Computed values

Task: estimate the DFT (r2SCAN) result for interstitial O at the coincidence interface of Pnma NiSi(010) with Ta-terminated WC-type TaN(0001) (one solute atom per 1.42 nm², matched at 5:19 surface cells, rotated by 7.4°, TaN strained by 3.5% and -3%) (remark: not checked against measurements; an idealized interface, with no sites tried inside the TaN).
Answer: segregation energy from its most stable form, which pushes one Ni off its site into an interstice, in bulk NiSi (negative if bound) (most stable site) -3.15 eV